Simulation summary

| Formula | System | Theory | Remark | Result |
|---|---|---|---|---|
| bare amorphous Al2O3 | S atom (in C2H5S; bonded to C, and to Al of the surface) of reacted EtSH (split into C2H5S (on Al) and H (on O)), coverage 0.90 per nm² | PBEsol ΔSCF on r2SCAN+rVV10 geometries | not checked against measurements; one small patch, and a learned potential made the glass; other products may be lower | S 2p3/2 binding energy shift vs. S bound to H and C in gaseous EtSH -2.14 eV |
| bare TiN (100) substrate | S atom (bonded to O) of intact adsorbed SOCl2, adsorbed at an areal density of 0.86/nm² | r2SCAN ΔSCF on r2SCAN+rVV10 geometries | not checked against measurements; partly dissociated, with a bond stretched by over 18%; at best metastable, as a reacted form is lower | S 2p3/2 CLS after adding the surface's pre-adsorption work function (ref. S bonded to O and 2 Cl in SOCl2 gas) -9.12 eV; initial-state part of the S 2p3/2 shift (relative to S bonded to O and 2 Cl in gaseous SOCl2, after adding the adsorbate-free surface's work function) -4.67 eV; final-state (screening) part of the S 2p3/2 shift (relative to S bonded to O and 2 Cl in gaseous SOCl2, after adding the adsorbate-free surface's work function) -4.45 eV |
| hydroxylated rutile-phase SnO2(110) with 4.7 on-top OH and 4.7 bridging OH per square nanometre | S atom (in SH; bonded to H, and to Sn of the surface; accepting 2 H bonds from O, donating an H bond to O) of the adsorbed product of the step OH* + H2S → SH* + H2O, adsorbed at an areal density of 0.78/nm² | HSE06 ΔSCF on r2SCAN+rVV10 geometries | not checked against measurements; the product may have lower forms | S 2p3/2 BE shift from S with 2 bonded H neighbors in H2S vapor -2.77 eV |
| W(110), with half a layer of O in threefold hollows (2×1) | S atom (in SH; bonded to H, and to 3 W of the surface) of the adsorbed product of the step H2S → SH* + H* (H2S dissociates at a bond to H), coverage 0.88 per nm² | r2SCAN ΔSCF on r2SCAN+rVV10 geometries | not checked against measurements; the product may have lower forms | XPS chemical shift of S 2p3/2 vs. S bonded to 2 H in H2S(g) (adsorbate-free surface work function added) -2.78 eV; S 2p3/2 binding-energy shift excluding final-state relaxation, with the pre-adsorption surface work function added (reference: S bonded to 2 H in gas-phase H2S) 1.20 eV; final-state (FS) term of the S 2p3/2 CLS (ref. S bound to 2 H in H2S gas, adsorbate-free surface WF added) -3.98 eV |
| hydroxyl-terminated bixbyite Y2O3(111) with 3.1 bridging OH groups per square nanometer | S atom (in C2H5S; bonded to C, and to 2 Y of the surface) of reacted EtSH (split into C2H5S (on Y) and H (on O)), adsorbed at an areal density of 0.52/nm² | HSE06 ΔSCF on r2SCAN+rVV10 geometries | not checked against measurements; other products may be lower | S 2p3/2 binding energy shift vs. S bound to H and C in gaseous EtSH -3.89 eV |
| OH-terminated m-ZrO2(-111) (4.5 bridging OH nm⁻²) | S atom (bonded to 2 H, and to Zr of the surface; donating an H bond to O) of intact adsorbed H2S, adsorbed at an areal density of 0.75/nm² | r2SCAN ΔSCF on r2SCAN+rVV10 geometries | not checked against measurements; at best metastable, as a reacted form is lower | S 2p3/2 BE shift from S with 2 bonded H neighbors in H2S vapor -1.51 eV; initial-state contribution to the S 2p3/2 core-level shift relative to S bonded to 2 H in gas-phase H2S 0.34 eV; final-state effect on the S 2p3/2 core-electron binding energy shift from S bonded to 2 H in gaseous H2S -1.85 eV |